First-principles data

1. reaction [Co(C2H7NO)(H2O)4]³⁺ ⇌ [Co(C2H6NO)(H2O)4]²⁺ + H⁺ in aqueous solution, ligand, in any protonation state: ethanolamine: ωB97M-V/C-PCM//B3LYP-D4 with no outer waters and a literature proton hydration energy (remark: the same calculation in ωB97M-V/SMD missed its lab check) pKa at 25 °C -13.1
2. the aqueous equilibrium [Au(HSO4)(H2O)] ⇌ [Au(SO4)(H2O)]⁻ + H⁺, ligand, in any protonation state: sulfate: ωB97M-V/SMD//B3LYP-D4 with 12 explicit outer waters plus a DLPNO-CCSD(T) correction found without them (remark: the same calculation in ωB97M-V/SMD missed its lab check; the method's mean absolute error on like measurements is 1.9 log units; a species often fell apart among outer waters) pKa at 25 °C -3.6
3. deprotonation of [Pt(NH2OH)(H2O)3]²⁺ in water to give [Pt(NH2OH)(OH)(H2O)2]⁺ and H⁺, ligand, in any protonation state: hydroxylamine: r2SCAN-D4/SMD//B3LYP-D4 with 12 explicit outer waters (remark: the same calculation in ωB97M-V/SMD missed its lab check; the method's mean absolute error on like measurements is 2.6 log units) pKa at 25 °C -0.8
4. deprotonation of [Ni(NH2OH)(H2O)5]²⁺ in water to give [Ni(NH2OH)(OH)(H2O)4]⁺ and H⁺, ligand, in any protonation state: hydroxylamine: r2SCAN-D4/SMD//B3LYP-D4 with 12 explicit outer waters (remark: the same calculation in ωB97M-V/SMD missed its lab check; the method's mean absolute error on like measurements is 2.6 log units) pKa at 25 °C 3.8
5. the aqueous equilibrium [B(C2H4NO2)(OH)2] + H2O ⇌ [B(C2H4NO2)(OH)3]⁻ + H⁺, ligand, in any protonation state: glycinate: r2SCAN-D4/SMD//B3LYP-D4 with 12 explicit outer waters (remark: the same calculation in ωB97M-V/SMD missed its lab check; the method's mean absolute error on like measurements is 2.6 log units) pKa at 25 °C 5.4
6. solution-phase equilibrium [TiO(C4H6O6)(H2O)4]²⁺ ⇌ [Ti(C4H5O6)(OH)2(H2O)2]⁺ + H⁺ + H2O (solvent: water), ligand, in any protonation state: L-tartrate: r2SCAN-D4/SMD//B3LYP-D4 with 12 explicit outer waters (remark: the same calculation in ωB97M-V/SMD missed its lab check; the method's mean absolute error on like measurements is 2.6 log units) pKa at 25 °C -4.6
7. equilibrium [Cd(C2H4NO2)(H2O)4]⁺ + H2O ⇌ [Cd(C2H4NO2)(OH)(H2O)4] + H⁺ in aqueous solution, ligand, in any protonation state: glycinate: PBE0-D3(BJ)/SMD//B3LYP-D4 with no outer waters and a literature proton hydration energy (remark: the same calculation in ωB97M-V/SMD missed its lab check; the method's mean absolute error on like measurements is 4.1 log units) pKa at 25 °C 16.8
8. solution-phase equilibrium [La(C6H5O2)(H2O)8]²⁺ ⇌ [La(C6H4O2)(H2O)7]⁺ + H⁺ + H2O (solvent: water), ligand, in any protonation state: catecholate: PBE0-D3(BJ)/SMD//B3LYP-D4 with no outer waters and a literature proton hydration energy (remark: the same calculation in ωB97M-V/SMD missed its lab check; the method's mean absolute error on like measurements is 4.1 log units) pKa at 25 °C 6.9